Computed values

formula, symmetry, method, result
MgYIr2Ga2, "P-3m1, trigonal", MACE-MPA-0 (machine-learned potential), E_form -0.66 eV/atom
CaIn3Pd4, "Im-3m, cubic", DFT (PBEsol), B_0 116 GPa
CuAg3, "P-6m2, hexagonal", rSCAN, V/N 16.0 Å3/atom
YAlIn2N4, "P-42m, tetragonal", r2SCAN meta-GGA, E_form -0.78 eV/atom
V2Fe, "Cmcm, orthorhombic", DFT (PBEsol), volumetric mass density 7.417 g/cc; avg. NN distance r_NN 2.450 angstrom; a 2.858 angstrom; unit-cell edge length b 12.17 angstrom; c-axis lattice parameter 4.061 angstrom; average distance from the V site to its first coordination shell 2.630 angstrom
ordered Ba1.5Sr0.5ZnPSb, "Pm, monoclinic", r2SCAN+SOC, V/N 33.2 Å3/atom
YHfAs, "P4/nmm, tetragonal", optB88-vdW, density of states N(E) averaged over approximately E_F ± 0.2 eV 0.782 states/eV per atom
SrCaYAgSe4, "P2/m, monoclinic", DFT-LDA, V/N 24.5 Å3/atom